First-principles data

GGA-PBEsol run on lutetium niobate (space group No. 36) finished: transverse wave speed c_T in a polycrystalline solid = 2.921 km s⁻¹, Debye temperature (elastic) = 411.5 K